Calculated properties

tantalum disilicide (P6₂22), diffusion of interstitial Cl, at the highest saddle for in-plane diffusion in (001), Cl coordinated by 2 Si and 3 Ta, host Si displaced off lattice sites
functional: r2SCAN
shortest Cl-Si distance: 2.24 Å
shortest Cl-Ta distance: 2.25 Å
distance of Cl from the nearest ideal Si site (a vacated one): 1.45 Å
length of Cl's hop: 2.60 Å